First-principles data

[rev-vdW-DF2] CH3O(ads) on Ru(0001) at a preadsorbed dmpd coverage of 1.3 nm⁻², 1.59 nm² cell, dmpd: 2,4-dimethylpentadienyl: q_ads (Bader) = -0.50 e, adsorption-induced work function change = -0.24 eV, highest harmonic vibrational frequency of the adsorbate = 2992 1/cm
[rev-vdW-DF2] Al(CH3)2Cl* on Al/Co-terminated CoAl(110) precovered with 6.6 CH3/nm², surface cell area 0.91 nm² (remark: the layer rearranges into a higher form than its reference, and a lower one may exist; an adsorbed state may be short-lived): q_ads (Bader) = -0.21 e, adsorption-induced work function change = 0.49 eV, highest harmonic vibrational frequency of the adsorbate = 2998 1/cm